DFT results

H3O⁺-mediated Al–Sb bond hydrolysis in Al(OH)2(H2O)–SbH2 (AlSb cluster model) in aqueous solution, microsolvated by 3 additional H2O, c(etchant) = 1 mol/L, bond hydrolysis by PBE0-D3(BJ)/SMD//B3LYP-D4 (remark: this method missed its lab check; includes the metal's uptake of water; the metal may hold too few waters) => G_rel of the reactant complex (RC) at 25 °C, with the infinitely separated reactants set to zero -19.5 kJ/mol, Gibbs energy of the first transition state relative to the separated reactants (Al-Sb breaks, 25 °C) 22.8 kJ/mol, Gibbs energy of the intermediate relative to the separated reactants (with the bond broken and no new group other than water on the metal, 25 °C) 2.4 kJ/mol, G_rel of the product complex (25 °C, reference: infinitely separated reactants) -71.4 kJ/mol
α-cristobalite SiO2(101), θ(F) = 4.9 nm⁻², ligand transfer F* + SiCl4 → Cl* + SiFCl3, which hands Cl to a top Si atom (originally bonded to 3 O and 1 F), 1.63 nm^2 surface supercell by r2SCAN+rVV10 => zero-point correction to the activation barrier from the adsorbed state -0.02 eV, change in zero-point energy from the separated reactants to the transition state -0.01 eV, ZPE correction to the adsorption energy before reaction 0.01 eV, zero-point energy correction to the reaction energy, from separated reactants to separated products 0.00 eV
SiH3Cl(a) → SiH3(a) + Cl(a) on the Mo(110) facet by harmonic transition-state theory on rev-vdW-DF2 (remark: this method missed its lab check on barriers; it probably has a faster way to split; the saddle is mainly another motion than the bond's breaking) => log₁₀ of the forward rate constant kf (s⁻¹) at 200 °C 8.1, log₁₀ of the forward rate constant kf (s⁻¹) at 300 °C 8.9, log₁₀ of the forward rate constant kf (s⁻¹) at 400 °C 9.4, base-10 logarithm of the per-site reverse rate constant in s⁻¹ at 300 °C and unit coverages 0.4, log10 of the fraction of gas-phase collisions with the surface that lead to reaction at 300 °C 0.0
rutile TiO2 with 1 Gd for Ti and 1 Ta for Ti in 8 formula units, lowest arrangement found, stress-free, space group P1 by r2SCAN+rVV10 (remark: not checked against measurements) => Gd effective coordination number 5.9, max. Gd displacement from ideal site 0.19 Å, average Ta bond length 1.982 Å, minimum bond length around Ta 1.931 Å, Ta effective coordination number 5.8, max. Ta displacement from ideal site 0.10 Å
a-In–Ga–Zn–O with cation ratio In:Ga:Zn = 2:1:3, Zn atom (bonded to 5 O; to 4 O without the defect; 3.70 Å from the defect) at an O vacancy (charge 0; the missing O was bonded to 1 In and 2 Zn; nearest metals In at 1.2 Å, Zn at 2.3 Å, Zn at 2.4 Å, In at 3.0 Å and Zn at 3.1 Å) by r²SCAN (remark: not checked against measurements; a learned potential made the glass; includes a lasting rearrangement of the glass; with the core hole its sign may differ) => initial-state Zn 1s core-level binding energy shift relative to the Zn average in the defect-free film 0.05 eV, initial-state Zn 1s core-level binding energy shift relative to the same atom in the defect-free structure 0.09 eV
ZnMe2 adsorbed on bare bixbyite In2O3(111), 0.56 intact molecules per nm² by HSE06-D3//r2SCAN+rVV10 (remark: not checked against measurements; at best metastable, as a reacted form is lower in r2SCAN+rVV10) => adsorbate binding energy Eb (more negative = stronger binding) -1.15 eV
gaseous Si(OH)(OMe)2, name: hydroxodimethoxosilicon by CCSD(T)//ωB97X-D3(BJ) (remark: not checked against measurements) => vertical ionization energy 7.79 eV, IE_ad 6.23 eV, E(neutral) − E(anion) with both at the neutral equilibrium geometry 0.61 eV, adiabatic electron affinity 1.43 eV, vertical detachment energy of the anion 2.44 eV
amorphous InGaZnO4 generated with a cooling rate of 3 K/ps, O atom (bonded to 2 In and 1 Zn; 2.90 Å from the defect) at interstitial H (charge -1; as a hydroxyl; nearest metals In at 2.5 Å, Zn at 2.6 Å, In at 2.6 Å, Ga at 2.8 Å and Zn at 2.8 Å) by HSE06 on r2SCAN geometries (remark: such values missed their lab check; a learned potential made the glass; it may ionize in a larger cell; metals trap two of the electrons, and in HSE06 such forms are almost never as stable as charge +1) => ¹⁷O quadrupolar coupling constant C_Q 4.74 MHz
Rh growth on Rh(111) by thermal ALD, half-cycle A: Rh(CH2CHCH2)(CO)2, half-cycle B: (CH3)2NNH2, doses: 10 Pa for 2 s then 100 Pa for 10 s, with 5 s purges by a mean-field microkinetic model on rev-vdW-DF2 (worse than guessing on published processes) (remark: this model missed its lab check; the model has no sink for the precursor's carbon, so any that stays limits growth; no growth of Rh, with solid C favoured; that may be false, as this functional puts deposition too far uphill) => net Rh atom uptake per ALD cycle at 100 °C 0.00 atoms/nm²
clean AlN(11-20) slab, reaction InCH3(g) → InCH3* (adsorption of a growth species), slab area 1.07 nm² per cell by r2SCAN+rVV10 (remark: its k-points omit Γ, so the gap may be too wide) => calculated gap of the thin slab with its surface states (before adsorption) 4.02 eV, calculated gap of the thin slab with its surface states (with the molecule adsorbed) 2.89 eV
beta-Ga2O3 (C2/m), F on O's site next to S on O's site, charge +1, on the O site with 3 Ga at 1.84 to 1.94 Å, atom: S with 3 Ga at 2.18 to 2.31 Å, 1 F at 2.80 Å and 1 O at 2.82 Å, part of the defect by PBEsol ΔSCF on r2SCAN geometries (remark: such values missed their lab check, which had only other elements) => S 2p core-level binding energy shift relative to substitutional S on the O site in charge state 0 0.36 eV
gaseous SiH3SiH2NCH(CH3)2 by ωB97M-V//ωB97X-D3(BJ) (remark: not checked against measurements) => adiabatic electron affinity 2.05 eV